Compound  Symmetry  Functional  Modulus of rigidity [GPa]  Young's modulus [GPa]
rhombohedral CdAlSbTe  #160  r²SCAN+rVV10  21  55
orthorhombic ZrMnFe  #38  r²SCAN  76  185
cubic Fe17Ni12  #217  r²SCAN  62  168
rhombohedral thallium indium disulfide  #166  r²SCAN  26  66
monoclinic PS2  #4  r²SCAN+rVV10  9  23
stannite Ag2CdGeSe4  -  r²SCAN+rVV10  12  34
BaNiIr2  R3m  r²SCAN  37  98
monoclinic Sc2Ti3Si4  #14  r²SCAN  91  221
cubic VMnCoGa  #215  r²SCAN  96  217
orthorhombic FeCoSi  #62  r²SCAN  89  232
orthorhombic Sc3CO2  #71  r²SCAN  137  329
YFeCo  Imma  r²SCAN  49  126